Calculated properties

Crystal & Symmetry & Case & Theory & Remark & Result \\
\hline
4H-SiC & P63mc & Fe on Si's site, on the hexagonal site of Si, net spin 5 μB at charge -1 and 4 μB at charge -2 & HSE06 & such barriers missed their lab check, and real ones can be far lower & classical barrier to electron trapping by the defect in charge state -1, from configuration-coordinate curves 0.00 eV; Marcus barrier height for electron trapping at the defect with charge -1 0.00 eV \\
β-Si3N4 & P63/m & C on Si's site next to a vacancy of N, on the N site with 3 Si neighbours at a mean 1.74 Å, net spin 0 μB at charge -1 and 1 μB at charge -2, in a metastable form at charge -2 & HSE06 & - & mass-weighted displacement ΔQ between charge states -1 and -2 1.86 amu^½ Å; maximum ionic displacement between the -1 and -2 charge states 0.24 Å \\
gaseous SbMe2(iPr) & - & name: isopropyldimethylantimony & binary-encounter-Bethe (BEB) theory on G0W0 levels//ωB97X-D3(BJ) & not checked against measurements & total electron-impact ionization cross section Q_ion(10 eV) 0.497 Å²; total electron-impact ionization cross section Q_ion(12 eV) 1.54 Å²; total electron-impact ionization cross section Q_ion(15 eV) 3.86 Å²; total electron-impact ionization cross section Q_ion(20 eV) 8.83 Å²; total electron-impact ionization cross section Q_ion(30 eV) 15.5 Å²; total electron-impact ionization cross section Q_ion(50 eV) 20.2 Å² \\
gas-phase silylation reaction WOF4 + SiHCl3 → WO(SiCl3)F3 + HF & - & - & ωB97M-V//ωB97X-D3(BJ) (ωB97X-V for some structures) & - & transmission coefficient κ (Eckart tunneling, highest TS, 100 °C) 2.6; transmission coefficient κ (Eckart tunneling, highest TS, 200 °C) 1.8; transmission coefficient κ (Eckart tunneling, highest TS, 300 °C) 1.5; transmission coefficient κ (Eckart tunneling, highest TS, 400 °C) 1.3 \\
α-cristobalite SiO2(101) with 4.9 single silanols per nm² & - & band of the Si-H stretch of SiH bonded to two N and O (one mode per cell) at the reacting site after the step O-SiMe3* + SiH(NMe2)3 → O-SiH(NMe2)2* + SiMe3(NMe2) (earlier: SiMe3(NMe2) binds at O-H and loses NMe2 as HNMe2), 1.6 nm² cell & PBEsol & the product may have lower forms & mean bond distance of the stretching bonds 1.490 Å \\
a-InGaO (In:Ga = 1:2) & - & In atom (bonded to 6 O at 2.05 to 2.36 Å), defect-free quenched configuration #8 & r2SCAN with semicore states & such values missed their lab check, which had only other elements; a learned potential made the glass & C_Q(¹¹⁵In) -371 MHz \\
Hf atom dissolved interstitially in amorphous Ru50Ti50 & - & largest interstitial voids as initial sites, relaxed, arithmetic mean over sites & r²SCAN & this method missed its lab check; a learned potential made the glass; single hops understate the barrier to diffusion & activation energy of the lowest-barrier elementary jump 1.30 eV \\
w-AlN & - & substitutional Mg impurity at the Al site next to a substitutional Y impurity at the Al site, charge 0, spin 1/2, about Cs symmetry, nucleus: N with 3 Al at 1.85 to 1.88 Å and 1 Y at 2.14 Å, 3.7 Å from the atom with the most spin, mean of 2 alike & HSE06 & - & Np↑ − Np↓ in the atom's PAW sphere 0.015 electrons \\
diffusion of the Al self-interstitial along the coincidence interface of NiAl(110) with N-terminated wurtzite AlN(000-1) & - & 8:11 heterointerface supercell, azimuthal angle 12.4°, misfit strain of 3.7% and -2.7% accommodated in AlN & RPBE & the same calculation in r2SCAN missed its lab check; an idealized interface; the defect's lowest form includes an antisite, and might come apart; may depend on the cell's width & activation energy for migration along [1-10] 1.65 eV \\
one P atom on free-standing monolayer h-BN with a single B vacancy whose 3 rim atoms are replaced by O & - & - & transition-state theory on rev-vdW-DF2 on r2SCAN+rVV10 geometries & not checked against measurements; bonds of the sheet break open; the atom probably desorbs more easily than it passes; assumes that the spin changes freely; rough, by a factor of ten or more; no tunnelling & base-10 logarithm of the through-sheet barrier-crossing rate in s⁻¹ (from the landing position, 25 °C) -22.7; base-10 logarithm of the through-sheet barrier-crossing rate in s⁻¹ (from the landing position, 400 °C) -4.3 \\
a-InZnO (In:Zn = 1:3) & - & Zn atom (bonded to 4 O; 3.10 Å from the defect) at interstitial H (charge -1; as H on metal; nearest metals Zn at 1.6 Å, In at 1.9 Å, Zn at 2.7 Å, Zn at 3.0 Å and Zn at 3.1 Å) & r²SCAN & such values missed their lab check; a learned potential made the glass; usually not the lowest form at this charge; the sign means little, as η is near 1 & ⁶⁷Zn C_Q -11.5 MHz; asymmetry parameter of the nuclear quadrupole interaction 0.91 \\
Si_i near the SiO2/Si3N4 interface & - & 2.3 Å inward from interface 1 in amorphous Si3N4, bonded to 2 N at q = +2 and to 1 N + 3 Si at q = -2 & r²SCAN & one site in one model; includes a wider rearrangement of the stack; the defect moves or rebonds away from this site; not converged with the cell's size; the same calculation in HSE06 missed its lab check & Et − Ev (-1/-2), a-Si3N4 2.44 eV \\
Ta2N & P-31m, trigonal & vacancy-mediated migration of Hf, Ta-site species + V_Ta pair, chemical-potential range cut off by elemental precipitation or spontaneous vacancies, stability against other compounds not imposed & PBEsol on r2SCAN geometries & the same calculation in r2SCAN missed its lab check; diffusion in real samples may be far faster & Ea for diffusion, equilibrium cv, Ta-rich 6.44 eV; Ea for diffusion, equilibrium cv, N-rich 4.85 eV \\
Zr & P63/mmc, hexagonal & vacancy-mediated migration of Sc, substitutional on the Zr site, paired with V_Zr & optB86b-vdW on r2SCAN geometries & the same calculation in r2SCAN missed its lab check on differences between solutes & activation energy of diffusion with equilibrium vacancies 2.80 eV; activation energy of diffusion at a fixed vacancy concentration 0.63 eV \\
surface reaction Hf(NH2)Br4_ads → Hf(NH)Br4_ads + H_ads on HfN(100), Hf/N termination & - & - & harmonic transition-state theory on r2SCAN+rVV10//rev-vdW-DF2 & the same calculation in rev-vdW-DF2 missed its lab check on barriers & log₁₀ of the forward rate constant kf (s⁻¹) at 200 °C -0.4; log₁₀ of the forward rate constant kf (s⁻¹) at 300 °C 1.9; log₁₀ of the forward rate constant kf (s⁻¹) at 400 °C 3.5; log10 kb (s⁻¹ per site, unit coverages) at 300 °C -3.8 \\
unmodified gold (111) & - & ordered monolayer of the phosphonic acid C6H7O3P (R-PO(OH)2 → RPO3* + H2, R = phenyl) & BEEF-vdW on rev-vdW-DF2 geometries & not checked against measurements; without the herringbone reconstruction; a small difference, which magnifies errors & incremental reaction energy per added molecule (3.43 → 3.92 nm⁻², negative if exothermic) 2.0 eV; incremental reaction energy per added molecule (3.92 → 4.58 nm⁻², negative if exothermic) 1.8 eV \\
SnSSe (Se-Sn-S from the bottom) on SnS2 bilayer sliding from AbC AbC to AbC BcA stacking & - & atomic planes listed from the bottom, A/B/C for anions, layers strained to share one in-plane unit cell & r2SCAN+rVV10 & not checked against measurements & interlayer binding energy in AbC AbC stacking 15.77 meV Å⁻²; barrier for layer sliding away from the AbC AbC registry 19.93 meV per unit cell; energy barrier per unit area for interlayer sliding away from AbC AbC stacking 1.686 meV Å⁻²; barrier to interlayer sliding from the AbC BcA stacking order 10.24 meV per unit cell; τ_max for interlayer sliding out of AbC AbC stacking 361 MPa \\
amorphous Ga-Zn oxide (Ga:Zn = 1:2) & - & O atom (bonded to 1 Ga and 2 Zn; 3.03 Å from the defect) at interstitial H (charge -1; as H on metal; nearest metals Zn at 1.7 Å, Ga at 1.7 Å, Zn at 2.7 Å, Zn at 3.0 Å and Zn at 3.1 Å) & r²SCAN & not checked against measurements; a learned potential made the glass; usually not the lowest form at this charge; without the cell's charged background, about 0.2 eV higher per unit of positive charge; with the core hole its sign may differ & initial-state contribution to the O 1s binding energy shift from the average over O atoms in the defect-free film -0.38 eV; initial-state O 1s core-level binding energy shift relative to the same atom in the defect-free structure -0.06 eV \\
hydroxylated monoclinic ZrO2 (-111) facet with 4.5 μ-OH groups per nm² & - & C atom (in C12H29N3Ta; bonded to 2 H, N and C; one of 4 alike) of the adsorbed product of the step O-H* + Ta(NtBu)(NEt2)3 → O-Ta(NtBu)(NEt2)2* + HNEt2, coverage 0.75 × 10¹⁴ cm⁻² & r2SCAN ΔSCF on r2SCAN+rVV10 geometries & its lab check passed, but had no case like this; the product may have lower forms & C 1s core ionization energy (relative to the vacuum level of the surface with no adsorbate, calibrated using one experimental peak) 290.13 eV \\
HfO2 & Pca21 & La on Hf's site next to Ta on Hf's site, charge +1, spin 1/2, about C1 symmetry, nucleus: O with 1 O at 2.07 Å, 2 Hf at 2.08 to 2.09 Å and 1 La at 2.31 Å, with the most spin & PBEsol on HSE06 geometries & a lower, rearranged state exists; the electron may be partly the host's own & ¹⁷O Fermi contact term -38.0 MHz; ¹⁷O anisotropic hfi parameter (A∥ − a)/2 -68.8 MHz; quadrupolar coupling constant χ of oxygen-17 -6.61 MHz; spin density integrated over the atom's Voronoi cell 0.429 electrons \\
amorphous indium gallium zinc oxide with an atomic ratio of In:Ga:Zn = 2:3:1 & - & O atom (bonded to 3 Ga; 2.36 Å from the defect) at an O vacancy holding one H (charge -1; as H on metal; the missing O was bonded to 1 In, 2 Ga and 1 Zn; nearest metals Zn at 1.6 Å, Ga at 2.0 Å, Ga at 2.1 Å, In at 2.5 Å and Ga at 2.9 Å) & r²SCAN & not checked against measurements; a learned potential made the glass; it may ionize in a larger cell; metals trap two of the electrons, and in HSE06 such forms are almost never as stable as charge +1; without the cell's charged background, about 0.2 eV higher per unit of positive charge; with the core hole its sign may differ & initial-state contribution to the O 1s binding energy shift from the average over O atoms in the defect-free film 0.16 eV; initial-state O 1s core-level binding energy shift relative to the same atom in the defect-free structure -0.33 eV \\
a-GaZnO (Ga:Zn = 1:1) & - & O atom (neighbours Zn at 1.94 Å (which has 4 O), Zn at 2.03 Å (4 O), Zn at 2.03 Å (4 O), Zn at 2.06 Å (3 O); 2.98 Å from the defect) at interstitial H (charge -1; as H on metal; nearest metals Zn at 1.7 Å, Zn at 1.8 Å, Zn at 2.3 Å, Zn at 2.4 Å and Zn at 2.7 Å) & r²SCAN & such values missed their lab check; a learned potential made the glass; usually not the lowest form at this charge; includes a lasting rearrangement of the glass & C_Q(¹⁷O) -2.75 MHz; asymmetry parameter of the nuclear quadrupole interaction 0.62 \\
aqueous-phase scission of the zinc–selenium bond in Zn(OH)(H2O)2-SeH (a molecular model for ZnSe) by the OH⁻ ion & - & 3 additional explicit water molecules, 1 M etchant, hydrolysis & ωB97M-V/SMD//B3LYP-D4 & this method missed its lab check; the metal has fewer neighbors than in many solids, so may react far more easily than its film; the metal may hold too few waters; ωB97M-V's barriers on metals are below measured ones & gas-phase electronic contribution to the activation free energy at 25 °C 60.6 kJ mol⁻¹; continuum solvation contribution to the Gibbs energy of activation at 25 °C -15.3 kJ mol⁻¹; ZPE contribution to ΔG‡ at 25 °C -2.8 kJ mol⁻¹; thermal enthalpy correction to ΔG‡ (excluding ZPE) at 25 °C 0.2 kJ mol⁻¹; −TΔ‡S (25 °C) -1.7 kJ mol⁻¹ \\
diamond-cubic Ge & Fd-3m, cubic & Al substitutional next to an O interstitial, at the measured lattice, charge -1, Cs symmetry, local vibrational mode: the 2nd highest of 4 & r²SCAN & - & harmonic ¹⁶O → ¹⁸O isotope shift for the defect O atom -11.2 cm⁻¹ \\